{"formula": "Al₂NP", "sg": "P3m1", "case": "strained +4.5% in shear between [0001] and [11̄00]", "xc": "PET-OMat-S (machine-learned potential)", "energy relative to the unstrained cell [meV/atom]": 4.575, "shear stress [GPa]": 2.154}
{"formula": "NaLi2Sc3N3Cl3", "sg": "Cm", "case": "+2.4% biaxial strain in the (010) plane", "xc": "PET-OMat-S (machine-learned potential)", "energy relative to the unstrained cell [meV/atom]": 6.220, "mean in-plane stress, positive in tension [GPa]": 2.614}
{"formula": "Zn₂STe", "sg": "R3m", "case": "uniaxial strain ε = +0.75% along [0001]", "xc": "r2SCAN", "energy relative to the unstrained cell [meV/atom]": 0.338, "uniaxial stress, positive in tension [GPa]": 0.778}
{"formula": "ZrSnSSe3", "sg": "P3m1", "case": "+1% biaxial strain in the (0001) plane", "xc": "CHGNet 0.3.0+D3(BJ) (machine-learned potential)", "energy relative to the unstrained cell [meV/atom]": 0.762, "mean in-plane stress, positive in tension [GPa]": 0.537}
{"formula": "KNbSe₂ (potassium niobium selenide)", "sg": "P6₃/mmc", "case": "(0001) in-plane biaxial strain of -1%", "xc": "PET-OMAD-S (machine-learned potential)", "energy relative to the unstrained cell [meV/atom]": 2.008, "mean in-plane stress, positive in tension [GPa]": -1.480}
{"formula": "Sn₃TiS₇Se", "sg": "P3m1", "case": "uniaxial strain ε = -1.6% along [11̄00]", "xc": "PET-OMat-S+D3(BJ) (machine-learned potential)", "energy relative to the unstrained cell [meV/atom]": 2.053, "uniaxial stress, positive in tension [GPa]": -1.857}
{"formula": "MnNiAl intermetallic", "sg": "P6₃/mmc", "case": "uniaxial strain ε = +2% along [11̄00]", "xc": "PET-OMat-S (machine-learned potential)", "energy relative to the unstrained cell [meV/atom]": 3.132, "uniaxial stress, positive in tension [GPa]": 3.927}
{"formula": "In₅Al₃N₈ (indium aluminum nitride)", "sg": "P3m1", "case": "(0001) in-plane biaxial strain of -1.6%", "xc": "PBE", "energy relative to the unstrained cell [meV/atom]": 6.760, "mean in-plane stress, positive in tension [GPa]": -4.688}
{"formula": "Sr₂HfTiO₆ (strontium hafnium titanium oxide)", "sg": "I4/m", "case": "(001)-plane biaxial strain: -1.5%, cell clamped out of plane", "xc": "PBEsol", "remark": "doubtful", "energy relative to the unstrained cell [meV/atom]": 7.355}
{"formula": "AgCuGa₂Se₄ (silver copper gallium selenide)", "sg": "I4̄", "case": "(001)-plane biaxial strain: +2%, cell clamped out of plane", "xc": "PBEsol", "energy relative to the unstrained cell [meV/atom]": 7.699, "mean in-plane stress, positive in tension [GPa]": 2.595}
{"formula": "Mo₃TiSe₃Te₅", "sg": "P3m1", "case": "(0001) in-plane biaxial strain of -3%", "xc": "rev-vdW-DF2", "remark": "doubtful", "energy relative to the unstrained cell [meV/atom]": 20.53}
{"formula": "AlGa₃Sb₃As", "sg": "Amm2", "case": "(001)-plane biaxial strain: +2.4%, cell clamped out of plane", "xc": "LDA", "energy relative to the unstrained cell [meV/atom]": 11.97, "mean in-plane stress, positive in tension [GPa]": 2.800}
{"formula": "SiGe", "sg": "P2₁/m", "case": "(001)-plane biaxial strain: +2.4%, cell clamped out of plane", "xc": "PBE", "energy relative to the unstrained cell [meV/atom]": 14.22, "mean in-plane stress, positive in tension [GPa]": 4.085}
{"formula": "Ni₂Pt₂SiGe₃", "sg": "Pm", "case": "+3.6% [010] uniaxial strain, lateral dimensions fixed", "xc": "PET-OMat-S (machine-learned potential)", "energy relative to the unstrained cell [meV/atom]": 9.516, "uniaxial stress, positive in tension [GPa]": 5.495}
{"formula": "rock-salt hafnium monocarbide", "sg": "Fm3̄m", "case": "(110)-plane biaxial strain: +1%, cell clamped out of plane", "xc": "PBEsol", "remark": "doubtful", "energy relative to the unstrained cell [meV/atom]": 4.604}
{"formula": "elpasolite Cs2LiYCl6", "sg": "Fm-3m", "case": "-2.4% uniaxial strain along [001], other dimensions held", "xc": "PET-OMat-S (machine-learned potential)", "energy relative to the unstrained cell [meV/atom]": 1.534, "uniaxial stress, positive in tension [GPa]": -0.734}
{"formula": "Ga₅InP₃As₃", "sg": "Pm", "case": "uniaxial strain ε = +2% along [001]", "xc": "PBEsol", "energy relative to the unstrained cell [meV/atom]": 3.052, "uniaxial stress, positive in tension [GPa]": 2.226}
{"formula": "Sc₂InAl₂N₅ (scandium indium aluminum nitride)", "sg": "R3̄m", "case": "(0001) in-plane biaxial strain of +1.5%", "xc": "PET-MAD-S 1.6 (machine-learned potential)", "energy relative to the unstrained cell [meV/atom]": 7.527, "mean in-plane stress, positive in tension [GPa]": 7.609}
{"formula": "Ni₂Cu₃ intermetallic", "sg": "C2/m", "case": "(001) in-plane biaxial strain of -3%", "xc": "PBEsol", "energy relative to the unstrained cell [meV/atom]": 18.43, "mean in-plane stress, positive in tension [GPa]": -9.111}
{"formula": "Mo₂SSe₃", "case": "atomically thin sheet, uniaxial strain of +3.2% parallel to the shortest primitive vector, no Poisson relaxation", "xc": "Stillinger-Weber (force field)", "energy relative to the unstrained cell [meV/atom]": 9.827, "uniaxial stress, positive in tension [N/m]": 3.108}
{"formula": "LiGaGe", "sg": "P63mc", "case": "+1% biaxial strain in the (0001) plane", "xc": "AM05", "energy relative to the unstrained cell [meV/atom]": 1.992, "mean in-plane stress, positive in tension [GPa]": 1.581}
{"formula": "Cd₄S₃Te", "sg": "P3m1", "case": "(0001)-plane biaxial strain: -3.6%, cell clamped out of plane", "xc": "vdW-DF-C09", "energy relative to the unstrained cell [meV/atom]": 29.58, "mean in-plane stress, positive in tension [GPa]": -5.207}
{"formula": "Li₂SrHfGe₂ (lithium strontium hafnium germanide)", "sg": "P6̄2m", "case": "-3.6% [112̄0] uniaxial strain, lateral dimensions fixed", "xc": "PET-MAD-S 1.6+D3(BJ) (machine-learned potential)", "energy relative to the unstrained cell [meV/atom]": 8.536, "uniaxial stress, positive in tension [GPa]": -3.937}
{"formula": "orthorhombic SZO", "sg": "Pnma", "case": "-3% [010] uniaxial strain, lateral dimensions fixed", "xc": "rigid-ion Morse (force field)", "energy relative to the unstrained cell [meV/atom]": 13.45, "uniaxial stress, positive in tension [GPa]": -10.67}
{"formula": "Ni6GaSn", "sg": "P-6m2", "case": "+3.6% biaxial strain in the (0001) plane", "xc": "LDA", "energy relative to the unstrained cell [meV/atom]": 28.72, "mean in-plane stress, positive in tension [GPa]": 10.57}
{"formula": "FeNiS₄ (iron nickel sulfide)", "sg": "P2/m", "case": "+1% [100] uniaxial strain, lateral dimensions fixed", "xc": "MACE-MPA-0 (machine-learned potential)", "energy relative to the unstrained cell [meV/atom]": 0.918, "uniaxial stress, positive in tension [GPa]": 2.090}
{"formula": "MgZn₂O₃ (magnesium zinc oxide)", "sg": "Cmc2₁", "case": "(010) in-plane biaxial strain of -2%", "xc": "PBE", "energy relative to the unstrained cell [meV/atom]": 5.706, "mean in-plane stress, positive in tension [GPa]": -3.542}
{"formula": "θ-Al2O3", "sg": "C2/m", "case": "+1% uniaxial strain along [010], other dimensions held", "xc": "rigid-ion Morse (force field)", "energy relative to the unstrained cell [meV/atom]": 1.083, "uniaxial stress, positive in tension [GPa]": 3.762}
{"formula": "NiAg₂Cu₄ intermetallic", "sg": "I4mm", "case": "(001)-plane biaxial strain: -4.5%, cell clamped out of plane", "xc": "PBEsol", "remark": "doubtful", "energy relative to the unstrained cell [meV/atom]": 67.29, "mean in-plane stress, positive in tension [GPa]": -19.46}
{"formula": "cubic spinel cadmium indate", "case": "(001) in-plane biaxial strain of +1.6%", "xc": "SevenNet-l3i5 (machine-learned potential)", "energy relative to the unstrained cell [meV/atom]": 3.184, "mean in-plane stress, positive in tension [GPa]": 2.179}
{"formula": "α-germanium(IV) nitride", "case": "(0001)-plane biaxial strain: +2%, cell clamped out of plane", "xc": "PET-OMat-S (machine-learned potential)", "energy relative to the unstrained cell [meV/atom]": 12.07, "mean in-plane stress, positive in tension [GPa]": 7.369}
{"formula": "CdHgZnTe3", "sg": "P3m1", "case": "+1.6% uniaxial strain along [11-20]", "xc": "PBE", "energy relative to the unstrained cell [meV/atom]": 0.921, "uniaxial stress, positive in tension [GPa]": 0.600}